First-principles data

Within GW (G0W0@r²SCAN), ZrMg2O4 (space group C2/m) is found to have a calculated lowest direct bandgap of 6.121 eV.
ordered Hf0.5Zr0.5S2 (space group P2/m) (-2.4% biaxial strain in the (001) plane, other dimensions held) was studied in vdW-DF-cx, where its calculated E_gap equals 0.62 eV.
Sc6IrRuPt4 (space group C2/m) was studied in BLYP (remark: doubtful: the cells may differ in a second way, such as a distortion that only some of them made, so their differences needn't come from the stated change), where its DOS near EF (about ±0.4 eV) equals 0.572 states/eV per atom.
WVNb (space group I4mm) (on the lattice of VCrW) was studied in optB86b-vdW, where its DOS near EF (about ±0.2 eV) equals 0.763 states/eV per atom and its Fermi velocity averaged over the Fermi surface equals 5.893 10⁵ m/s.
Within DFT (r2SCAN), AlHfSc2C (space group P4/mmm) is found to have a DOS near EF (about ±0.4 eV) of 0.377 states/eV per atom and an ω_max(Γ) of the simulation cell of 580.5 cm⁻¹.
Within DFT (r2SCAN), Ge3SeTe2 (space group P3m1) (+2.4% biaxial strain in the (0001) plane, other dimensions held) is found to have a lowest q = 0 optical phonon frequency ν_opt (minus sign if imaginary) of 41.61 cm⁻¹.
Within r²SCANh, Cu2ZnSnS3Se (space group P1) (+2% uniaxial strain along [010], other dimensions held) is found to have a calculated lowest direct bandgap of 0.955 eV.
Bi2AuAgSr2 (space group Cm) was studied in vdW-DF-cx, where its calculated E_gap equals 0.00 eV.
Within DFT (PBEsol), zinc-blende AlP (space group F-43m) is found to have a cell volume per atom of 20.5 Å3/atom.
TlHfS2Cl (space group P21/m) was studied in GW (G0W0@HSE06), where its calculated lowest direct bandgap equals 2.724 eV.
Al5AuLa (space group P4/mmm) was studied in DFT (LDA), where its cell volume per atom equals 19.4 Å3/atom.
Tl2GeClBr3 (space group Immm) was studied in DFT (PBEsol) (remark: doubtful), where its mean clamped-ion dielectric constant equals 7.109 and its directionally averaged long-wavelength refractive index equals 2.666.